Calculated properties

Within scalar-relativistic ωB97M-V, the P + W system (two neutral atoms in free space) (lowest-energy electronic solution found, vs. two non-interacting atoms) (remark: not checked against measurements) is found to have a potential energy of interaction with the atoms 0.6 Å apart of 848.4 eV, a potential energy of interaction with the atoms 0.7 Å apart of 500.1 eV and a potential energy of interaction with the atoms 0.8 Å apart of 308.9 eV. Within HISS, P<sub>Ga</sub> in AsGa (overall spin moment 0 μB when the defect charge is +2, 1 μB when it is +1) (remark: such values missed their lab check) is found to have a vertical emission energy for radiative electron capture at charge state +2 of 0.56 eV, a vertical optical ionization energy, electron to the conduction band, initial charge state +1 of 1.00 eV, an E<sub>em</sub> for hole capture at q = +1 (vertical, if radiative) of 0.72 eV and a vertical hole photoionization energy of the defect in charge state +2 of 1.15 eV. Within r²SCAN+rVV10, the reaction O(g) → O(surface) on O-adsorbed diamond(100) (θ = 4.0 O/nm², clean starting surface: 2×1, symmetric dimers) (1.01 nm² surface cell) (remark: this method missed its lab check on metals; a rebuilt layer, which a real surface needn't reach; its electronic state is in doubt; r2SCAN+rVV10's magnetism here may be an artefact) is found to have an avg. reaction energy, zero to current coverage of -5.74 eV. Within rev-vdW-DF2, CH<sub>3</sub>CH* + O* → CH<sub>2</sub>CH* + OH* on Rh(111) (remark: not checked against measurements) is found to have a surface reaction energy ΔE, each adsorbate in its own cell of 0.21 eV. Within PBEsol + Landauer transport, the fcc Ir(111) / one sheet of h-BN / fcc Ir(111) junction (listed from the bottom up, matched at 13:16:13 surface cells, strained by up to 1.2%, each crystal's close-packed rows turned from the last one's by 14° then 14°, the two leads twinned, taking the sheet's zigzag rows) (remark: the same calculation in r2SCAN missed its lab check on sharp joins of pure metals; an idealized interface) is found to have an area-specific resistance of 5.09 fΩ m², a mean reflection coefficient for electrons of 90.6 % and an area-normalised Landauer conductance, G/A of 0.1780 ×10¹⁵ S/m². single Re atom on suspended graphene with a one-ring pore (six C atoms removed) and O substituted at its 6 rim sites was studied in RPBE on r²SCAN+rVV10 geometries (remark: the same calculation in r2SCAN+rVV10 missed its lab check), where its energy change from an adatom on the pristine sheet to the transition state for crossing the sheet equals 0.45 eV. Within harmonic transition-state theory on optB88-vdW//rev-vdW-DF2, the reaction H2O* + O* → 2 OH* on W(110) (remark: the same calculation in rev-vdW-DF2 missed its lab check on barriers) is found to have a lg(k<sub>rev</sub>/s⁻¹) at 300 °C, site-normalised, unit coverages of 10.0. Within r2SCAN meta-GGA, an O atom (bonded to 4 In; 3.93 Å from the defect) at interstitial H (charge +1; as a hydroxyl; nearest metals In at 2.6 Å, In at 2.7 Å, Zn at 2.9 Å, In at 2.9 Å and In at 3.1 Å) in non-crystalline In–Ga–Zn oxide with [In]:[Ga]:[Zn] = 3:1:1 (remark: not checked against measurements; a learned potential made the glass; without the cell's charged background, about 0.2 eV higher per unit of positive charge; with the core hole its sign may differ) is found to have an initial-state ΔBE(O 1s) vs. the O mean in the defect-free film of -0.01 eV and an initial-state contribution to the O 1s binding energy shift, referenced to the same atom with no defect present of 0.13 eV.